{"formula": "a-InGaZnO4 cooled at a rate of 3 × 10¹² K/s", "case": "O atom (bonded to 2 In, 1 Ga and 1 Zn; 2.95 Å from the defect) at an O vacancy holding one H (charge -1; as H on metal; the missing O was bonded to 3 In; nearest metals In at 1.6 Å, In at 2.1 Å, In at 2.2 Å, Ga at 2.9 Å and Ga at 3.5 Å)", "xc": "r²SCAN", "remark": "such values missed their lab check; a learned potential made the glass; metals trap two of the electrons, and in HSE06 such forms are almost never as stable as charge +1", "oxygen-17 quadrupolar coupling C_Q [MHz]": -2.04, "ηQ": 0.30}